r²SCAN+D3(BJ) predicts that a Te-on-I substitution (next to 1 Ca and 2 Cd) in CaCdI4 (C2/m) (1 of 24 replaced) has an a-axis lattice constant of 15.80 Å, a cell parameter along the b axis of 4.364 Å, a unit-cell edge length c of 7.623 Å, an avg. dopant–NN distance (3 neighbors) of 2.977 Å and a per-atom volume change ΔV/V0 of 0.114 %. BEEF-vdW gives Sr2CaPt7Al2 (R-3m) an electronic density of states near the Fermi level (within about 0.4 eV) of 0.404 states/eV per atom. r2SCAN gives a Ta3W2C5(001) slab (Immm) (15.5 Å thin film) an average distance from each atom to its closest neighbor of 2.153 Å, a film thickness measured between the outermost atomic centers of 14.18 Å and a closest atom–atom distance of 2.039 Å. r2SCAN predicts that an As-on-Si substitution (next to 3 Ge and 1 Si) in Sn3Ge2Si2 (P1) (1 of 8 replaced) (remark: doubtful) has a ΔE_sub of 0.2 eV. PBEsol gives a neutral Sc vacancy (14-fold site) in Sc5Si2As (Fmmm) (supercell of 32 atoms) (remark: doubtful: it relaxed to a cell whose proportions differ from the given one's by over 8%) an electronic density of states near the Fermi level (within about 0.4 eV) of 1.064 states/eV per atom. HISS+SOC gives a neutral Ta vacancy (site 1 of 2) in Ta4Nb2C3 (P31m) (27-atom cell) an electronic density of states near the Fermi level (within about 0.4 eV) of 0.277 states/eV per atom. PBEsol+DMFT gives ZrRuSi (P21/m) a largest lasting magnetic moment of any d shell in the paramagnetic regime of 0.083 Bohr magnetons, a largest instantaneous d-shell magnetic moment of 1.458 Bohr magnetons and a mass enhancement m*/m of 1.080. PBEsol+SOC predicts that Y2TiInN (P4/mmm) has an electronic density of states near the Fermi level (within about 0.4 eV) of 0.694 states/eV per atom, a max. atomic spin moment ms of 0.790 Bohr magnetons and a magnitude of the largest atomic orbital magnetic moment of 0.022 Bohr magnetons. r²SCAN+D3(BJ) gives a Cd-on-As substitution (site 2 of 2) in orpiment (arsenic trisulfide) (1 of 16 replaced) an a-axis lattice constant of 4.181 Å, a cell parameter along the b axis of 9.658 Å, a unit-cell edge length c of 12.35 Å, an avg. dopant–NN distance (3 neighbors) of 2.553 Å and a per-atom volume change ΔV/V0 of -0.464 %. r2SCAN predicts that the (010) surface of Mg2LaPt (Cmcm) (10.3 Å film) has a work function Φ of 2.7 eV. r2SCAN predicts that a Co-on-Pd substitution in a sheet of FePd2O6 (1 of 8 replaced) (remark: doubtful: the cells may be in different spin or electronic states, so their differences needn't come from the stated change) has an electronic density of states near the Fermi level (within about 0.4 eV) of 0.225 states/eV per atom, a spin polarisation in the vicinity of the Fermi level of -90.44 %, a net spin magnetisation per cell of 9 Bohr magnetons and a max. atomic spin moment ms of 2.297 Bohr magnetons. HSEsol predicts that the (10-11) surface plane of magnesium hafnate (MgHfO3) (R-3) (13.1 Å thin film) has a calculated Eg (direct) of 5.420 eV. PBEsol predicts that Ca2CuNiSi4 (Imm2) has an average volume per atom of 17 Å³/atom. MS0 predicts that Sc substituting for Hf (site 2 of 2) in Hf2ZrVN4 (R3m) (1 in 8) (remark: doubtful: the cells may differ in a second way, such as a distortion that only some of them made, so their differences needn't come from the stated change) has an electronic density of states near the Fermi level (within about 0.4 eV) of 0.347 states/eV per atom. PET-MAD-S 1.6 (machine-learned potential) gives an Au-on-Pd substitution (site 2 of 3) in Lu3Pd4 (R-3) (1 of 16 replaced) a ΔE_sub of 0.2 eV. r2SCAN gives La2AgAuGa4 (Amm2) a density of 8.452 g/cm³, an average distance from each atom to its closest neighbor of 2.787 Å, an a-axis lattice constant of 6.709 Å, a cell parameter along the b axis of 4.757 Å, a unit-cell edge length c of 10.61 Å and an avg. distance from Au to its 11 NNs of 3.058 Å.